First-principles data

Compound, Space group, System, Functional, Lowest q = 0 optical phonon frequency ν_opt (minus sign if imaginary) [cm⁻¹]
Si2Te3, R-3m, on the lattice of Ge2Te3, r2SCAN+rVV10, 45.52